First-principles data

Crystal; Space group; System; Method; Result
Ba2CuO2F; R-3m, rhombohedral; conduction electrons; r²SCAN with spin–orbit coupling; "thermopower at 300 K for a doping level of 1e+18 cm⁻³ -638 μV/K; thermopower at 300 K for a doping level of 1e+19 cm⁻³ -440 μV/K; thermopower at 300 K for a doping level of 1e+20 cm⁻³ -245 μV/K; thermopower at 300 K for a doping level of 1e+21 cm⁻³ -82 μV/K"
SbO(AsO4); P212121, orthorhombic; conduction electrons; r²SCAN with spin–orbit coupling; "thermopower at 300 K for a doping level of 1e+18 cm⁻³ -384 μV/K; thermopower at 300 K for a doping level of 1e+19 cm⁻³ -195 μV/K; thermopower at 300 K for a doping level of 1e+20 cm⁻³ -59 μV/K"